First-principles data

With RPBE//r2SCAN+rVV10, we obtain for the reaction AlCl3(NMe3)2* + 3 H* (on O) → Al vacancy holding 3 H + AlCl3(NMe3)2(g) at a top Al atom (originally bonded to 3 O) on bare (0001) surface of α-Al2O3 (1.37 nm² cell) (remark: not checked against measurements; a state may be metastable) an etch product desorption energy of 0.25 eV.
Calculations on Fe on Hf's site in HfZrO4 (space group Pc) (net spin 4 μB at charge +2 and 5 μB at charge +1, in a metastable form at charge +2) with HISS (remark: the same atoms are lower as another defect; may be a broken-symmetry spin state; the spin is unsure) yield a configuration-coordinate difference ΔQ between the q = +2 and q = +1 equilibrium geometries of 3.41 amu^½ Å and a largest single-atom relaxation between charge states +2 and +1 of 0.17 Å.
With RPBE//r2SCAN+rVV10, we obtain for the reaction Sr* + F* + NH3(g) → Sr(NH2)* + HF(g) at a top Sr atom (originally bonded to 7 F) on SrF2 (111) surface (1.29 nm² cell) (remark: not checked against measurements) a ΔE_rxn for the ligand-uptake step of 2.05 eV.
Calculations on a nitrogen-on-oxygen substitution in A-lanthanum sesquioxide (charge +4, at a 4-fold site of O, C1 but nearly Cs symmetry, local vibrational mode: the highest of 3) with r²SCAN (remark: its lab check passed, but had no case like this) yield a mode frequency (harmonic) of 1079 cm⁻¹ and a ν̃_harm (¹⁴N → ¹⁵N at the defect's N) of 1058 cm⁻¹.